Computed values

Crystal, Symmetry, Theory, Formation energy [eV/atom]
Mg4IrCuGe2, P-6m2, PBEsol, -0.3
Ge1 Si1 Zr4, "I422, tetragonal", r2SCAN, -0.8
As1 Sb3 Se2 Y6, "C2, monoclinic", r2SCAN, -1.7
AgCu5, P4/mmm, PBEsol, 0.1